Calculated properties

PBE predicts that a neutral vacant Mg site in Hf2MgCaP4 (space group P4/mmm) (32-atom host supercell) has a near-Fermi-level density of states (DOS, window half-width ≈ 0.4 eV) of 0.371 states/eV per atom.

r2SCAN gives a (0001)-oriented surface of β-tin(IV) nitride (film thickness 5.2 Å) an electron affinity (EA) of 5.64 eV.

PBE gives Al2Ga5InAs8 (space group Pm) an orientationally averaged effective hole mass (harmonic average) of 0.118 m_0.

r2SCAN predicts that a (001)-oriented surface of scheelite-type zirconium germanate (film thickness 5.3 Å) has an average nearest-neighbor distance of 1.832 Å, an extent of the slab's atomic coordinates along the surface normal of 4.379 Å and a min. internuclear distance of 1.781 Å.